DFT results

WGeSi in Cmcm, (001)-oriented surface, 11.6 Å thick film; r2SCAN+rVV10; theoretical energy gap: 0.00 eV
MgZn₃S₂Se₂ in P3m1, (112̄0)-oriented surface, 4.0 Å thick film; PBEsol+D3; theoretical energy gap: 3.26 eV